Computed values

MgAuSb [P63/mmc] was studied in revTPSS, where its density of states within about 0.2 eV of the Fermi level equals 0.245 states/eV per atom. B$_{7}$N$_{3}$P$_{3}$As [Imm2] (+2.4% uniaxial strain along [001]) was studied in DFT-PBEsol, where its energy relative to the unstrained cell equals 6.315 meV/atom and its uniaxial stress, positive in tension equals 9.438 GPa. Within PET-MAD-S 1.6 (machine-learned potential), Ag$_{4}$Au$_{4}$Al [Cm] is found to have a volume of 17 Å³/atom. ordered In$_{0.25}$Ga$_{0.375}$Al$_{0.375}$As [P3m1] (P3m1 order with 0% unlike pairs) was studied in DFT-HSE06, where its calculated smallest direct gap equals 1.092 eV and its energy relative to the P3m1 order with 20% unlike pairs equals -1.101 meV/atom. Within DFT (LDA), YCrCo$_{6}$ [P4/mmm] (remark: doubtful) is found to have an energy of formation of 0.0 eV/atom. Pt$_{3}$SeS$_{5}$ [R3] was studied in M06-SX, where its calculated band gap equals 1.2 eV. Within PET-OMAD-S+D3(BJ) (machine-learned potential), ScZnGaO$_{4}$ [R3m] (+2.4% biaxial strain in the (0001) plane, other dimensions held) is found to have an energy relative to the unstrained cell of 15.68 meV/atom and a mean in-plane stress, positive in tension of 8.904 GPa. YFe [P6$_{3}$/mmc] was studied in DFT-HSE06 (remark: without LO-TO splitting), where its top optical phonon equals 426 cm-1. PuGe3 [Pm-3m] was studied in DFT-HSE06 (remark: not the ground state), where its net moment equals 0.0 μB/atom. Within PET-OMAD-S (machine-learned potential), Co$_{3}$Si [P6$_{3}$/mmc] (+1% uniaxial strain along [0001]) is found to have an energy relative to the unstrained cell of 1.269 meV/atom and a uniaxial stress, positive in tension of 3.991 GPa. Within DFT-PBEsol, TaIr$_{3}$Ga$_{2}$ [P4/mmm] (at 5 GPa) is found to have a bulk modulus of 291 GPa. C26H20N2O4Se4 [C2/c] was studied in SCAN+rVV10, where its calculated band gap equals 1.1 eV.